Computed values

A neutral Ga vacancy in MgRhGa [P31m] (27-atom cell) was studied in BLYP, where its density of states within about 0.4 eV of the Fermi level equals 0.411 states/eV per atom.
Substitutional platinum on the nickel site in Ni₂Si₃ [#194] (substitution level 1/12) was studied in vdW-DF2, where its density of states within about 0.4 eV of the Fermi level equals 0.272 states/eV per atom.